First-principles data

- Zr2PtNiGe2 (space group R3m): r²SCAN C13 97.63 GPa, C33 263.7 GPa, C44 72.32 GPa, Poisson's ratio from the Hill-averaged bulk and shear moduli 0.291, longitudinal sound velocity vl (polycrystalline) 5.318 km/s, transverse sound velocity vt of the polycrystalline aggregate 2.886 km/s
- 3R-calcium digermanide: LDA C13 28.90 GPa, C33 126.5 GPa, C44 45.15 GPa, Poisson's ratio from the Hill-averaged bulk and shear moduli 0.204, longitudinal sound velocity vl (polycrystalline) 5.100 km/s, transverse sound velocity vt of the polycrystalline aggregate 3.110 km/s